DFT results

4H-silicon carbide (space group #186), V_C-Ga_Si pair, 4H phase, S = 1/2 center at the Si h site and C k site, net charge 0 e, local symmetry close to Cs | r2SCAN on HSE06 geometries | summed spin population Σρ(C): 0.26 electrons | summed spin population Σρ(Ga): 0.01 electrons | summed spin population Σρ(Si): 0.73 electrons
GaF₃(011̄2) with an extra GaF₃ formula unit, reaction Ga* + 3 F* + PMe3(g) → GaF3(PMe3)(g) at the added Ga atom (originally bonded to 6 F), lateral cell area of 2.01 nm² | RPBE//r2SCAN+rVV10 (remark: not checked against measurements) | energy of the overall reaction per atom removed: -0.44 eV
V_O–F complex near the Si(001)/Si₄O₅N₂ interface, 0.6 angstroms inside the silicon from interface 2 | HISS (remark: one site in one model; a nearby site is lower; a lower state of another sort isn't counted; not checked against measurements) | energy released on binding a free F atom, with the defect in charge state 0 both before and after: 4.31 eV | binding energy Eb with respect to a free F atom (EF at the Si VBM, Eb > 0 if bound): 4.96 eV | energy required to remove F as a free atom with EF at the center of the Si bandgap: 4.31 eV | F binding energy with respect to the isolated atom, Fermi energy at the conduction-band edge of Si (positive if binding is favourable): 4.47 eV
bixbyite indium oxide (space group #206), V_O-V_In pair, 6-fold O-coordinated In site, mean distance 2.19 Å, total magnetic moment 2 μB for q = +3 and 1 μB for q = +2 | DFT (r2SCAN) (remark: the same atoms are lower as another defect; one charge would lose its carrier to a band; from an extrapolated curve; such values missed their lab check) | Franck–Condon shift dFC in charge state +3, from the geometry of charge state +2: 0.51 eV | Huang–Rhys factor in charge state +3, starting from the geometry of charge state +2: 16
Hf monomer on monolayer WS₂ | transition-state theory on HSE06//r2SCAN+rVV10 with r2SCAN+rVV10's prefactor (remark: the same calculation in r2SCAN+rVV10 missed its lab check on barriers; the adatom is metastable, as it's lower once it enters or rearranges the surface; functionals disagree on its spin) | surface-diffusion hop rate per path, lowest-barrier direction, 25 °C: 0.31 s⁻¹ | surface-diffusion hop rate per path, lowest-barrier direction, 100 °C: 120 s⁻¹ | surface-diffusion hop rate per path, lowest-barrier direction, 250 °C: 110000 s⁻¹ | surface-diffusion hop rate per path, lowest-barrier direction, 400 °C: 4.9e+06 s⁻¹
amorphous In-Ga-O with In:Ga = 2:1, O atom (bonded to 2 In and 1 Ga; 3.78 Å from the defect) at interstitial H (charge -1; as a hydroxyl; nearest metals In at 2.6 Å, In at 2.6 Å, Ga at 2.8 Å, Ga at 2.9 Å and In at 2.9 Å) | HSE06 on r2SCAN geometries (remark: such values missed their lab check; a learned potential made the glass; it may ionize in a larger cell; metals trap two of the electrons, and in HSE06 such forms are almost never as stable as charge +1; includes a lasting rearrangement of the glass) | ¹⁷O quadrupole coupling constant (C_Q): 5.33 MHz
wz-Al₀.₇₅Sc₀.₂₅N:Ca,Ti with 8.33% Ca and 8.33% Ti as percentages of all cation sites, 0 GPa, Al₂₈Sc₁₂Ti₄Ca₄N₄₈ quasirandom supercell, single configuration | HSE06 on r2SCAN+rVV10 geometries (remark: this method missed its lab check) | calculated band gap Eg (counting any defect levels): 2.80 eV
Si₀.₅Ge₀.₅(100)(2×1) with two H per dimer (one on each atom), etch step (*Ge)(*Si)GeH2 → the surface without it + GeH2(g) (GeH2 leaving; once the site has reacted with 1 H2), at the Ge that starts bonded to H at 1.53, H at 1.54, Si at 2.39 and Ge at 2.43 Å, whose 2.39 Å bond breaks, whose 2.43 Å bond breaks, 1.22 nm² cell | HSE06-D3(BJ)//r2SCAN+rVV10 with a ωB97M-V cluster correction (remark: r2SCAN+rVV10 missed its lab check on desorption; one random arrangement of the alloy) | reaction energy (products separated): 4.24 eV